Simulation summary

* C6La [P63/mmc]: DFT-r2SCAN ρ 4.50 g/cm^3, energy above the lowest-energy combination of other phases -5 meV atom⁻¹, cohesive energy 7.23 eV/atom, DOS(E_F) 0.23 per eV per atom
* Al5RhY3 [R-3m]: DFT-r2SCAN ρ 4.78 g/cm^3, energy above the lowest-energy combination of other phases 12 meV atom⁻¹, cohesive energy 4.68 eV/atom, DOS(E_F) 0.53 per eV per atom